Within r2SCAN+D3(BJ), scandium thiophosphate (ScPS4) in #2 (under biaxial strain of -2.25% in the (001) plane, other dimensions fixed) is found to have a mean distance to the nearest neighbour of 2.111 Å, a shortest distance from P to its first shell of neighbours of 1.988 Å and a longest distance from P to its first shell of neighbours of 2.052 Å. Within r²SCAN, ZrSi4C5 in #160 (lattice parameters set to TiSi4C5 values) is found to have a mean distance to the nearest neighbour of 1.877 Å and a mean distance from the Zr site to its 4 nearest neighbours of 2.084 Å.